First-principles data

DFT-HSE06 run on ZnIn2S2Se2 (P1), at 6 GPa finished: lowest optical-branch frequency at the BZ center (negative for an imaginary mode) = 73.34 1/cm
DFT-r2SCAN run on Cs2LiBiCl6 (Fm-3m) finished: formation energy per atom = -1.85 eV per atom